Hf2 Pt1 S4 Se2 [P3m1, trigonal], neutral selenium-on-sulfur antisite (site 1 of 4), 36-atom supercell, referenced to the pure elements / PET-OMat-S+D3(BJ) (machine-learned potential) / energy of formation: 0.6 eV
Pb4 Se3 Sn2 Te3 [P1, triclinic], neutral tellurium-on-selenium antisite (site 2 of 3), 24-atom supercell, referenced to the pure elements / DFT (r2SCAN) (remark: doubtful: it includes the strain energy of another functional's geometry) / energy of formation: 0.5 eV
Cu6 O8 Sn1 [Fm$\bar{3}$m, cubic], neutral tin self-interstitial, 30-atom supercell, referenced to the pure elements / DFT (PBEsol) / energy of formation: 0.8 eV
Al3 Hf12 Zr1 [P4/mmm, tetragonal], neutral aluminum-on-hafnium antisite (site 2 of 5), 32-atom supercell, referenced to the pure elements / DFT (r2SCAN) / energy of formation: -0.4 eV
CoZnSnO4 [Imma], neutral Co vacancy, 28-atom cell, from the pure elements / DFT (r2SCAN) / energy of formation: 2.6 eV
Al1 C2 Mo1 Ti2 [P6$_3$mc, hexagonal], neutral missing aluminum atom, 48-atom supercell, referenced to the pure elements / PET-MAD-S 1.6 (machine-learned potential) / energy of formation: 3.0 eV
La2 Sc1 Te6 Y3 [P$\bar{1}$, triclinic], neutral missing lanthanum atom, 36-atom supercell, referenced to the pure elements / MACE-MPA-0 (machine-learned potential) / energy of formation: 0.9 eV
Al1 Cr3 Nb2 [R$\bar{3}$m, rhombohedral], neutral niobium-on-chromium antisite, 24-atom supercell, referenced to the pure elements / r²SCAN-L (remark: doubtful: it includes the strain energy of another functional's geometry) / energy of formation: 0.6 eV
CaLa2Zn [P4/mmm], neutral N interstitial, 32-atom cell, from the pure elements / r²SCAN+SOC / energy of formation: -2.8 eV
Al2 Ga1 N3 [I$\bar{4}$m2, tetragonal], neutral gallium-on-nitrogen antisite (next to 2 Al and 2 Ga), 54-atom supercell, referenced to the pure elements / DFT (LDA) (remark: doubtful: it includes the strain energy of another functional's geometry) / energy of formation: 9.0 eV
2H-VSe$_2$, neutral selenium self-interstitial, V-rich limit, 24-atom supercell / N12 (remark: doubtful: it includes the strain energy of another functional's geometry) / energy of formation: 2.4 eV
Al1 Mn5 Nb4 [P4/mmm, tetragonal], neutral missing manganese atom (next to 6 Mn and 8 Nb), 40-atom supercell, referenced to the pure elements / MACE-MPA-0 (machine-learned potential) / energy of formation: 1.9 eV
As1 Ba1 Cu1 S4 [I$\bar{4}$, tetragonal], neutral sulfur self-interstitial, 28-atom supercell, referenced to the pure elements / DFT (r2SCAN) / energy of formation: -0.1 eV
Ge4 N3 Sc10 [I4/mmm, tetragonal], neutral missing nitrogen atom (site 2 of 2), 34-atom supercell, referenced to the pure elements / r²SCAN+D3(BJ) / energy of formation: 4.8 eV
Cd2 Hg1 S3 [P6$_3$mc, hexagonal], neutral hydrogen in an interstitial position, 36-atom supercell, referenced to the pure elements / mBEEF (remark: doubtful: it includes the strain energy of another functional's geometry) / energy of formation: 1.4 eV
Cu1 Li1 O4 Sr2 [P4/mmm, tetragonal], neutral copper-on-lithium antisite, 32-atom supercell, referenced to the pure elements / DFT (PBEsol) / energy of formation: 1.9 eV
Tl2HgSiTe4 [I-42m], neutral Si vacancy, 32-atom cell, from the pure elements / MACE-MPA-0 (machine-learned potential) / energy of formation: 1.8 eV
Nb7 Ta5 [Cmmm, orthorhombic], neutral missing tantalum atom (site 1 of 3), Nb-rich limit, 24-atom supercell / r²SCAN-L (remark: doubtful: it includes the strain energy of another functional's geometry) / energy of formation: 2.9 eV
Mo1 S3 Te1 W1 [R3m, rhombohedral], neutral tellurium-on-molybdenum antisite, 54-atom supercell, referenced to the pure elements / r²SCAN+D3(BJ)-ATM / energy of formation: 5.4 eV
O8 Ru3 Sr2 [C2/m, monoclinic], neutral missing strontium atom, 26-atom supercell, referenced to the pure elements / PET-OMat-S (machine-learned potential) / energy of formation: 5.5 eV
B2 Ba2 Cl1 O6 Y1 [P2$_1$/m, monoclinic], neutral missing oxygen atom (site 3 of 4), 48-atom supercell, referenced to the pure elements / MACE-MPA-0+D3(BJ) (machine-learned potential) / energy of formation: 6.2 eV
high-pressure hexagonal Li$_2$CO$_3$, neutral oxygen self-interstitial, 36-atom supercell, referenced to the pure elements / mBEEF (remark: doubtful: it includes the strain energy of another functional's geometry) / energy of formation: 2.7 eV
S3 Se2 Te1 Zn6 [P3m1, trigonal], neutral missing sulfur atom (site 3 of 3), 36-atom supercell, referenced to the pure elements / hybrid DFT (HSE06) (remark: doubtful: it includes the strain energy of another functional's geometry) / energy of formation: 3.9 eV
Sb1 Se3 Te4 Y8 [R$\bar{3}$m, rhombohedral], neutral missing yttrium atom (next to 3 Se and 3 Te), 32-atom supercell, referenced to the pure elements / DFT (r2SCAN) / energy of formation: 0.8 eV
As1 In6 P2 Sb3 [Pm, monoclinic], neutral antimony-on-indium antisite (site 6 of 6), 24-atom supercell, referenced to the pure elements / N12 (remark: doubtful: it includes the strain energy of another functional's geometry) / energy of formation: 1.1 eV
CsMgAgSe2 [C2/m], neutral Mg vacancy, 30-atom cell, from the pure elements / DFT (PBEsol) / energy of formation: 3.5 eV
Ca3 In1 N3 [P6$_3$/m, hexagonal], neutral missing indium atom, 28-atom supercell, referenced to the pure elements / PBEsol+D3(BJ) (remark: doubtful: it includes the strain energy of another functional's geometry) / energy of formation: 4.0 eV
Cd1 O3 Zn2 [P2$_1$, monoclinic], neutral missing zinc atom (site 1 of 2), 24-atom supercell, referenced to the pure elements / DFT (LDA) / energy of formation: 6.3 eV
La2Pd4Sb3As [P-4m2], neutral Pd-on-Sb antisite (5-fold site), 30-atom cell, from the pure elements / BEEF-vdW (remark: doubtful: it includes the strain energy of another functional's geometry) / energy of formation: 1.8 eV
Al1 Ga4 N6 Sc1 [P3m1, trigonal], neutral missing nitrogen atom (site 4 of 6), 36-atom supercell, referenced to the pure elements / DFT (r2SCAN) / energy of formation: 3.8 eV
Hg3ZnS2Se2 [Cmm2], neutral Hg-on-Zn antisite, 32-atom cell, from the pure elements / DFT (LDA) (remark: doubtful: it includes the strain energy of another functional's geometry) / energy of formation: 0.9 eV
Hf1 N7 Nb1 Zr5 [R3m, rhombohedral], neutral hafnium-on-zirconium antisite (site 1 of 5), 42-atom supercell, referenced to the pure elements / PET-OMat-S (machine-learned potential) / energy of formation: 0.0 eV